When a N–Zr defect pair (N_O–Zr_La) in hexagonal lanthana (charge +1, spin 1/2, on the O site with 6 La at a mean 2.73 Å, about C1 symmetry, nucleus: La with 6 O at 2.36 to 2.76 Å and 1 N at 2.81 Å, 2.81 Å from the atom with the most spin) is calculated with HSE06 (remark: this charge is never the stable one; the isotropic part lacks core polarization), the isotropic ¹³⁹La hyperfine coupling a is 18.0 MHz and the axial ¹³⁹La hyperfine coupling b (A∥ = a + 2b) is 14.0 MHz.